Calculated properties

Calculations on NbRuO₄ (Cmmm, #65) (-2.4% biaxial strain parallel to (001)) with r2SCAN meta-GGA yield a density of states N(E) averaged over approximately EF ± 0.2 eV of 0.463 states/eV per atom, a spin polarization ratio near the Fermi energy of -72.92 % and a maximum spin magnetic moment on a single atom of 0.828 μ_B.